1. Al3InGaP3As2 in #6: PBEsol me* 0.14 m₀
2. Zn2SiGeP4 in #82: PBE me* 0.45 m₀
3. Sn2Ge2Se3Te in #6, sheet, 2 layers thick: optB88-vdW me* 0.23 m₀
4. zinc gallium sulfide in #166, sheet, 2 layers thick: revPBE+D3(BJ) me* 0.19 m₀
5. SrCaTiSnO6 in #47: PBE (remark: doubtful) me* 0.40 m₀
6. AuCuO4F2 in #5: PBE+D3 me* 0.91 m₀
7. MgZnSi2P4 in #4: PBE me* 0.30 m₀
8. platinum disulphide in #164, sheet, 2 layers thick: MS2 (remark: doubtful) me* 0.38 m₀